Zr2TiC3 (space group P-3m1) by r2SCAN meta-GGA -> 450 nm reflectance 41 %, 550 nm reflectance 44 %, 633 nm reflectance 46 %, 650 nm reflectance 46 %
PtAsBr (space group P42/mmc, #131) by r2SCAN+rVV10 -> optical absorption per unit volume of a small spherical particle in water between 400 and 700 nm 18 μm²/μm³, optical absorption per unit volume of a small spherical particle in water between 700 and 1350 nm 2.2 μm²/μm³
SrRu2BP (space group I4mm, #107) by r2SCAN meta-GGA -> interband ε2 at 3 eV 10, interband ε2 at 5 eV 5.9
Cs3O(NO2) (space group I4cm, #108) by r2SCAN meta-GGA -> zz component of the N electric-field-gradient tensor in its principal axis system -11.4 ×10²¹ V/m², N quadrupolar asymmetry parameter ηQ 0.27, N quadrupolar coupling magnitude 5.64 MHz, highest-frequency N NQR line 4.61 MHz
AgC2N3 (space group Pnma, #62) by r2SCAN+rVV10 -> average Bader volume of Ag 19.4 Å3, average Bader volume of C 6.7 Å3, average Bader volume of N 16.5 Å3
HfCo2P2 (space group I4/mmm, #139) by r2SCAN meta-GGA -> cell volume per atom 12.5 Å³/atom
PuPb3 (space group Pm-3m) by r2SCAN meta-GGA -> 450 nm reflectance 66 %, 550 nm reflectance 73 %, 633 nm reflectance 75 %, 650 nm reflectance 74 %
CsTlHfBr6 (space group P-31c, #163) by r2SCAN+rVV10 -> average Bader volume of Cs 39.4 Å3, average Bader volume of Tl 34.3 Å3, average Bader volume of Hf 12.5 Å3, average Bader volume of Br 41.2 Å3